Calculated properties

| crystal | space group | method | remark | ΔE<sub>f</sub> [eV/atom] |
|---|---|---|---|---|
| PtSrAs | No. 187 | OFR2 | doubtful: it includes the strain energy of another functional's geometry | -1.07 |